Calculated properties

* ordered In0.6Ga0.4P0.2As0.8 (space group R3m): PBE (remark: doubtful) C44 26.87 GPa, polycrystalline Poisson's ratio ν (Hill average) 0.273, Vickers hardness (empirical model) 4.382 GPa, longitudinal wave speed cL in a polycrystal 4.278 km s⁻¹, polycrystalline transverse sound velocity 2.392 km s⁻¹, θD from elastic constants 265.3 K
* TiCoNiAl (space group P4mm): MACE-MPA-0 (machine-learned potential) C44 91.16 GPa, polycrystalline Poisson's ratio ν (Hill average) 0.330
* Ga4AlB3N4As4 (space group P3m1): PET-OMat-S (machine-learned potential) C44 55.55 GPa, maximum zone-centre vibrational frequency of the computational cell 825.9 cm^-1, mixing energy relative to GaAlNAs and GaBNAs in the P3m1 structure 39.28 meV atom⁻¹
* ordered Cd0.5Hg0.5Se0.25Te0.75 (space group R3m): Stillinger-Weber (force field) C44 16.33 GPa, polycrystalline Poisson's ratio ν (Hill average) 0.321, longitudinal wave speed cL in a polycrystal 3.138 km s⁻¹, polycrystalline transverse sound velocity 1.612 km s⁻¹, θD from elastic constants 168.8 K
* RbSrAu10 (space group P6/mmm): SevenNet-0 (machine-learned potential) C44 14.79 GPa, maximum zone-centre vibrational frequency of the computational cell 154.8 cm^-1, mixing energy relative to RbAu5 and SrAu5 in the P6/mmm structure 4.423 meV atom⁻¹, polycrystalline Poisson's ratio ν (Hill average) 0.396, longitudinal wave speed cL in a polycrystal 2.763 km s⁻¹, polycrystalline transverse sound velocity 1.148 km s⁻¹
* ordered Cd0.2Hg0.2Zn0.6S (space group R3m): SevenNet-0 (machine-learned potential) C44 16.21 GPa, polycrystalline Poisson's ratio ν (Hill average) 0.347, longitudinal wave speed cL in a polycrystal 4.240 km s⁻¹, polycrystalline transverse sound velocity 2.054 km s⁻¹, θD from elastic constants 242.8 K
* ordered Mg0.2Zn0.8O (space group I-4): rigid-ion Morse (force field) C44 66.46 GPa
* ScInGa2O6 (space group P-3m1): SevenNet-0 (machine-learned potential) C44 86.82 GPa
* ordered Mg0.5Zn0.5S0.5Se0.5 (space group P3m1): PBE C44 18.12 GPa
* ordered ZnS0.8Se0.2 (space group R3m): PET-OMat-S (machine-learned potential) C44 27.81 GPa, polycrystalline Poisson's ratio ν (Hill average) 0.289
* CdZn2In2O6 (space group R3m): MACE-MPA-0+D3(BJ) (machine-learned potential) C44 27.65 GPa, polycrystalline Poisson's ratio ν (Hill average) 0.381
* scheelite-type barium tungstate: PET-OMat-S (machine-learned potential) C44 23.00 GPa, polycrystalline Poisson's ratio ν (Hill average) 0.316, longitudinal wave speed cL in a polycrystal 3.740 km s⁻¹, polycrystalline transverse sound velocity 1.941 km s⁻¹, θD from elastic constants 248.2 K
* PbSn4Se5 (space group I4/mmm): PBEsol C44 17.13 GPa, polycrystalline Poisson's ratio ν (Hill average) 0.266, longitudinal wave speed cL in a polycrystal 3.811 km s⁻¹, polycrystalline transverse sound velocity 2.151 km s⁻¹, θD from elastic constants 238.3 K
* Li2RhPtGa4 (space group R-3m): PET-MAD-S 1.6 (machine-learned potential) C44 26.37 GPa
* Hf2Sn3S7Se3 (space group P3m1): PET-OMAD-S+D3(BJ) (machine-learned potential) C44 16.66 GPa
* CoNiGe2Si2 (space group R-3m): PET-OMat-S (machine-learned potential) C44 40.09 GPa
* CdZn5S6 (space group P3m1): SevenNet-0 (machine-learned potential) C44 22.69 GPa, polycrystalline Poisson's ratio ν (Hill average) 0.323, longitudinal wave speed cL in a polycrystal 4.956 km s⁻¹, polycrystalline transverse sound velocity 2.532 km s⁻¹, θD from elastic constants 305.3 K
* ordered Hf0.5Ti0.5N (space group P4/nmm): PET-OMAD-S (machine-learned potential) C44 106.6 GPa, polycrystalline Poisson's ratio ν (Hill average) 0.249, longitudinal wave speed cL in a polycrystal 6.654 km s⁻¹, polycrystalline transverse sound velocity 3.845 km s⁻¹, θD from elastic constants 580.5 K
* Mg6TeSeO12 (space group R-3): PBEsol C44 78.70 GPa, maximum zone-centre vibrational frequency of the computational cell 771.6 cm^-1, mixing energy relative to Mg3TeO6 and Mg3SeO6 in the R-3 structure 9.153 meV atom⁻¹, polycrystalline Poisson's ratio ν (Hill average) 0.264, longitudinal wave speed cL in a polycrystal 7.401 km s⁻¹, polycrystalline transverse sound velocity 4.189 km s⁻¹
* ordered Cd0.5Zn0.5O (space group P3m1): SevenNet-0 (machine-learned potential) C44 20.18 GPa, polycrystalline Poisson's ratio ν (Hill average) 0.390, longitudinal wave speed cL in a polycrystal 4.852 km s⁻¹, polycrystalline transverse sound velocity 2.061 km s⁻¹, θD from elastic constants 283.7 K
* Zr12MnNiTe4 (space group P-62m): PET-OMat-S (machine-learned potential) C44 57.10 GPa, maximum zone-centre vibrational frequency of the computational cell 253.5 cm^-1, mixing energy relative to Zr6MnTe2 and Zr6NiTe2 in the P-62m structure -4.200 meV atom⁻¹
* ordered In0.75Ga0.25S (space group P3m1): PET-OMat-S+D3(BJ) (machine-learned potential) C44 10.09 GPa, polycrystalline Poisson's ratio ν (Hill average) 0.281
* Cs4SnGeI12 (space group R-3m): PET-OMAD-S (machine-learned potential) C44 4.70 GPa, maximum zone-centre vibrational frequency of the computational cell 175.0 cm^-1, polycrystalline Poisson's ratio ν (Hill average) 0.312, longitudinal wave speed cL in a polycrystal 1.932 km s⁻¹, polycrystalline transverse sound velocity 1.010 km s⁻¹, θD from elastic constants 97.34 K
* HfZrCN (space group P4/mmm): SevenNet-0 (machine-learned potential) C44 107.4 GPa, polycrystalline Poisson's ratio ν (Hill average) 0.283, longitudinal wave speed cL in a polycrystal 6.543 km s⁻¹, polycrystalline transverse sound velocity 3.602 km s⁻¹, θD from elastic constants 515.7 K
* ordered GeTe0.25Se0.75 (space group R3m): optB88-vdW C44 27.27 GPa, maximum zone-centre vibrational frequency of the computational cell 154.9 cm^-1, mixing energy relative to GeTe and GeSe in the R3m structure 17.60 meV atom⁻¹, polycrystalline Poisson's ratio ν (Hill average) 0.253, longitudinal wave speed cL in a polycrystal 3.568 km s⁻¹, polycrystalline transverse sound velocity 2.052 km s⁻¹
* ferroelectric LiNbO3 (space group R3c): MACE-MPA-0 (machine-learned potential) C44 33.29 GPa, polycrystalline Poisson's ratio ν (Hill average) 0.300, longitudinal wave speed cL in a polycrystal 5.889 km s⁻¹, polycrystalline transverse sound velocity 3.148 km s⁻¹, θD from elastic constants 468.1 K; vs measured: C44 59.5 GPa (single crystal, congruent composition), Poisson's ratio 0.261 (trigonal, single crystal, 298 K, Hill average of single-crystal constants, adiabatic, ultrasonic pulse), longitudinal speed of sound 6570 m/s, transverse speed of sound 3.57 km/s, Debye temperature 571 K (from elastic constants, niobium-rich crystal)
* ScZnAlO4 (space group R3m): rigid-ion Morse (force field) C44 78.01 GPa
* TiBiFeRuO6 (space group R3): SevenNet-l3i5 (machine-learned potential) C44 22.57 GPa, maximum zone-centre vibrational frequency of the computational cell 549.9 cm^-1, mixing energy relative to TiBiRu2O6 and TiBiFe2O6 in the R3 structure -5.338 meV atom⁻¹, polycrystalline Poisson's ratio ν (Hill average) 0.399, longitudinal wave speed cL in a polycrystal 5.014 km s⁻¹, polycrystalline transverse sound velocity 2.052 km s⁻¹
* chalcopyrite CdGeAs2 (space group I-42d): r2SCAN C44 41.83 GPa, polycrystalline Poisson's ratio ν (Hill average) 0.285, longitudinal wave speed cL in a polycrystal 4.319 km s⁻¹, polycrystalline transverse sound velocity 2.370 km s⁻¹, θD from elastic constants 267.9 K; vs measured: C44 43.2 GPa (single crystal), Poisson's ratio 0.32, longitudinal speed of sound 3.78 km/s, Debye temperature 257 K (chalcopyrite, 4.2 K, from elastic constants)
* TaNS (space group P4/nmm): r2SCAN C44 58.33 GPa, polycrystalline Poisson's ratio ν (Hill average) 0.341, longitudinal wave speed cL in a polycrystal 5.774 km s⁻¹, polycrystalline transverse sound velocity 2.837 km s⁻¹, θD from elastic constants 405.4 K
* Nb4CN4 (space group I4/m): PET-OMAD-S (machine-learned potential) C44 112.5 GPa, maximum zone-centre vibrational frequency of the computational cell 755.5 cm^-1, mixing energy relative to Nb4N5 and Nb4C5 in the I4/m structure 21.13 meV atom⁻¹
* LaScH4 (space group R-3m): PET-OMat-S (machine-learned potential) C44 35.18 GPa